crystal & symmetry & system & theory & remark & result \\
\hline
Sr3Si5 & P31m & He_i^{0}, simulation box of 24 atoms & r2SCAN+SOC & - & DOS within ~0.4 eV of EF 0.267 states/eV per atom \\
LaAl2Si2 & P-3m1 & Al_i^{0}, simulation box of 45 atoms & r2SCAN+SOC & - & DOS within ~0.4 eV of EF 0.326 states/eV per atom \\
CaFeCoC2 & I-4m2 & (100) surface, 5.1 Å film & LDA & doubtful & workfunction 4.08 eV \\
Al3BNAs2P & Cm & - & r2SCAN & - & V/N 16.6 Å^3/atom \\
φ-AgIn2 & I4/mcm & Al_In, 1-in-16 replacement & r2SCAN & - & lattice constant a 6.795 Å; c lattice constant 5.770 Å; average distance from the dopant site to its 15 nearest neighbors 3.323 Å; relative change in volume per atom -1.453 % \\
LaTl5S4 & P-1 & O_i^{0}, simulation box of 30 atoms & r2SCAN & - & largest host-atom relaxation distance 1.044 Å \\
Hf2CoNi6 & C2/m & - & PET-OMat-S (machine-learned potential) & - & ΔEf -0.44 eV per atom \\
stannite Cu2CdSiTe4 & I-42m & Pd_Cd, 1-in-4 replacement & r2SCAN & - & lattice constant a 6.130 Å; c lattice constant 11.72 Å; average distance from the dopant site to its 4 nearest neighbors 2.657 Å; relative change in volume per atom -1.695 % \\
NbS2Br2 & C2/m & 2D slab, 1-layer & HSE06+D3 & - & ⟨dNN⟩ 2.375 Å; out-of-plane distance between the outermost atoms 4.029 Å; lattice constant a 6.597 Å; b-axis lattice constant 11.28 Å \\
IrPt4Pd3 & C2/m & - & r2SCAN & - & DOS within ~0.4 eV of EF 1.390 states/eV per atom \\
Ga8Se5S3 & P3m1 & Zn substituting for Ga (site 2 of 8), 1 in 24 & r2SCAN+rVV10 & doubtful: it includes the strain energy of another functional's geometry & ΔE_sub 0.67 eV \\
Hf3Ti2W & Cmmm & - & PET-MAD-S 1.6 (machine-learned potential) & - & ΔEf 0.11 eV per atom \\